Simulation summary

When Fe_i (intralayer) in free-standing monolayer 2H-MoTe2 is calculated with dielectric-dependent range-separated hybrid r2SCAN (remark: such values missed their lab check), the (−1/0) CTL above the VBM is 1.62 eV, the (−1/0) CTL below the CBM is 0.29 eV and the absolute (0/-1) transition level (vacuum level = 0) is -3.78 eV. When Si (Fd-3m) is measured, the defect level above the valence band is 0.09 eV (single crystal, for Pt, double donor, +/++, substitutional, DLTS). We ran r2SCAN with HSE06 band edges on a substitutional Pt impurity in Si (remark: spin-orbit coupling matters here, and is left out; less sure for a partly filled d or f shell; a charge may not be stable) and found that its (+1/+2) CTL above the VBM is 0.03 eV and its (+1/+2) CTL below the CBM is 1.11 eV. When substitutional Ge on the Sn site in freestanding SnO monolayer is calculated with rev-vdW-DF2 (remark: one charge is never the lowest in HSE06 (negative U); such values missed their lab check), the (0/+1) CTL above the VBM is -0.12 eV, the (0/+1) CTL below the CBM is 3.17 eV and the absolute (+1/0) transition level (vacuum level = 0) is -5.70 eV. We ran DD-RSH-CAM on a Si atom occupying a Mo lattice site in molybdenite (MoS2) (P63/mmc, No. 194) and found that its (−1/0) CTL above the VBM is 0.31 eV, its (−1/0) CTL below the CBM is 1.15 eV, its (−2/−1) CTL above the VBM is 0.78 eV and its (−2/−1) CTL below the CBM is 0.68 eV. When a Na atom occupying an Al lattice site in α-Al2O3 (in its lowest form at each charge) is calculated with DD-r2SCAN (remark: not checked against measurements), the (−1/0) CTL above the VBM is 2.16 eV, the pressure coefficient of the (0/-1) charge transition level with respect to the valence band edge is -1 meV/GPa and the pressure coefficient of the (0/-1) transition level relative to the conduction band, as depth below the CBM is 51 meV/GPa. We ran r2SCAN+rVV10 on Mn-for-W substitution in a freestanding 2H-phase WS2 monolayer (remark: such values missed their lab check) and found that its (0/+1) CTL above the VBM is 0.49 eV, its (0/+1) CTL below the CBM is 1.49 eV, its absolute (+1/0) transition level (vacuum level = 0) is -5.46 eV, its (−1/0) CTL above the VBM is 1.50 eV, its (−1/0) CTL below the CBM is 0.47 eV and its absolute (0/-1) transition level (vacuum level = 0) is -4.45 eV. When a S vacancy in zinc-blende ZnS (F-43m, No. 216) (in its lowest form at each charge) is calculated with DD-r2SCAN (remark: not checked against measurements), the (−1/0) CTL above the VBM is 3.31 eV, the pressure coefficient of the (0/-1) charge transition level with respect to the valence band edge is -30 meV/GPa and the pressure coefficient of the (0/-1) transition level relative to the conduction band, as depth below the CBM is 92 meV/GPa. When CO on N's site in free-standing monolayer h-BN is calculated with dielectric-dependent range-separated hybrid r2SCAN (remark: such values missed their lab check), the (0/+1) CTL above the VBM is 1.24 eV, the absolute (+1/0) transition level (vacuum level = 0) is -6.61 eV, the (−1/0) CTL above the VBM is 4.53 eV and the absolute (0/-1) transition level (vacuum level = 0) is -3.32 eV. When vanadium on W's site in free-standing monolayer WSSe (Janus 2H) is calculated with dielectric-dependent range-separated hybrid r2SCAN (remark: such values missed their lab check), the (−1/0) CTL above the VBM is 1.02 eV, the (−1/0) CTL below the CBM is 1.75 eV and the absolute (0/-1) transition level (vacuum level = 0) is -5.10 eV. We ran DFT-HSE06 on a Gd atom occupying a C lattice site in 4H-SiC (on the 2a site with 4 Si neighbours at a mean 1.89 Å) (remark: a charge may not be stable; an unsure finite-size correction; the host's gap may be too narrow; not checked against measurements; 4f levels left out) and found that its (+4/+5) CTL above the VBM is 0.03 eV and its (+4/+5) CTL below the CBM is 3.11 eV. When interstitial As in 1T-HfS2 is calculated with DD-RSH-CAM (remark: a lower state may be missing; this method missed its lab check), the (−1/+1) CTL above the VBM is 1.66 eV and the (−1/+1) CTL below the CBM is 0.39 eV. When the Y–vacancy complex (Y_Al–V_Al) in AlN (net spin 1 μB at charge -2 and 0 μB at charge -3, in a metastable form at charge -2) is calculated with DD-r2SCAN, the (−3/−2) CTL above the VBM is 3.20 eV and the (−3/−2) CTL below the CBM is 3.44 eV. When a Sb atom occupying a Si lattice site in sinoite (Si2ON2) is calculated with DD-RSH-CAM (remark: a charge may not be stable; the host's gap may be too wide; this method missed its lab check), the (0/+1) CTL above the VBM is 4.32 eV, the (0/+1) CTL below the CBM is 3.79 eV, the (−1/0) CTL above the VBM is 4.42 eV and the (−1/0) CTL below the CBM is 3.68 eV. We ran HISS on interstitial H next to interstitial N in monoclinic HfO2 (P21/c) (net spin 1 μB at charge +1 and 0 μB at charge 0, in a metastable form at charge 0) (remark: one charge is never the lowest (negative U); this method missed its lab check) and found that its (0/+1) CTL above the VBM is 2.70 eV and its (0/+1) CTL below the CBM is 3.88 eV. When substitutional As on the In site in freestanding InSe monolayer is calculated with DFT-HSE06 (remark: such values missed their lab check), the (−1/0) CTL above the VBM is 2.31 eV, the (−1/0) CTL below the CBM is -0.04 eV, the absolute (0/-1) transition level (vacuum level = 0) is -4.12 eV, the (−2/−1) CTL above the VBM is 2.69 eV, the (−2/−1) CTL below the CBM is -0.42 eV and the absolute (-1/-2) transition level (vacuum level = 0) is -3.75 eV. We ran DD-RSH-CAM + a hydrogenic model with r2SCAN's band mass on a Te atom occupying an As lattice site in AlAs (remark: this method missed its lab check) and found that its (0/+1) CTL above the VBM is 2.19 eV and its (0/+1) CTL below the CBM is 0.04 eV. We ran r2SCAN+rVV10 with HSE06 band edges on a W atom occupying an As lattice site in As2Se3 (C2/m, No. 12) (on the 4i site with 6 Se neighbours at a mean 2.68 Å) (remark: spin-orbit coupling matters here, and is left out; less sure for a partly filled d or f shell; a charge may not be stable; this method missed its lab check) and found that its (0/+1) CTL above the VBM is 0.78 eV, its (0/+1) CTL below the CBM is 0.28 eV, its (−1/0) CTL above the VBM is 0.81 eV, its (−1/0) CTL below the CBM is 0.25 eV, its (−3/−1) CTL above the VBM is 0.88 eV and its (−3/−1) CTL below the CBM is 0.18 eV. We ran HSE06 + a hydrogenic model with r2SCAN's band mass on a B atom occupying an O lattice site in anatase TiO2 (I41/amd, No. 141) (remark: the host's gap is unsure) and found that its (0/+1) CTL above the VBM is 3.68 eV and its (0/+1) CTL below the CBM is 0.00 eV. When an O vacancy in m-ZrO2 (on the O site with 4 Zr neighbours at a mean 2.21 Å, net spin 1 μB at charge +1 and 0 μB at charge 0, in a metastable form at charge +1) is calculated with DFT-r2SCAN (remark: this method missed its lab check), the (0/+1) CTL above the VBM is 2.93 eV and the (0/+1) CTL below the CBM is 1.22 eV. When nitrogen substituting for oxygen in amorphous indium zinc oxide with In:Zn = 5:1 (at an O site originally bonded to Zn at 1.97 Å, Zn at 2.01 Å, In at 2.16 Å, In at 2.18 Å) is calculated with DFT-HSE06 (remark: a learned potential made the glass; not checked against measurements, and a related check on crystals missed; one site in one model), the (−1/+1) CTL above the VBM is 1.47 eV. When the N–O complex (N_C–O_C) in cubic diamond (C) (in its lowest form at each charge) is calculated with DFT-HSE06, the (−1/0) CTL above the VBM is 4.33 eV, the pressure coefficient of the (0/-1) charge transition level with respect to the valence band edge is 4 meV/GPa and the pressure coefficient of the (0/-1) transition level relative to the conduction band, as depth below the CBM is 1 meV/GPa. When a Ru atom occupying an As lattice site in alpha-As2Te3 (C2/m, No. 12) (on the 4i site with 6 Te neighbours at a mean 2.87 Å) is calculated with G0W0 from r2SCAN + r2SCAN+rVV10 relaxation energies (remark: spin-orbit coupling matters here, and is left out; less sure for a partly filled d or f shell; not converged with the cell's size; not checked against measurements), the (−1/0) CTL above the VBM is 0.32 eV. When Cl on Se's site beside Cl on Se's site in the same plane in free-standing monolayer 2H-WSe2 is calculated with dielectric-dependent range-separated hybrid r2SCAN (remark: such values missed their lab check), the (+1/+2) CTL above the VBM is 0.61 eV, the (+1/+2) CTL below the CBM is 1.96 eV, the absolute (+2/+1) transition level (vacuum level = 0) is -5.15 eV, the (0/+1) CTL above the VBM is 1.41 eV, the (0/+1) CTL below the CBM is 1.17 eV and the absolute (+1/0) transition level (vacuum level = 0) is -4.36 eV. When a B atom occupying a Si lattice site in alpha-quartz SiO2 (P3221, No. 154) (in its lowest form at each charge) is calculated with DFT-r2SCAN (remark: not checked against measurements), the (−1/0) CTL above the VBM is 1.08 eV, the pressure coefficient of the (0/-1) charge transition level with respect to the valence band edge is -51 meV/GPa and the pressure coefficient of the (0/-1) transition level relative to the conduction band, as depth below the CBM is 144 meV/GPa.